compound & space group & system & method & incompressibility [GPa] \\
\hline
SiGe & Pnnm & on the lattice of SiSn & r2SCAN meta-GGA & 20 \\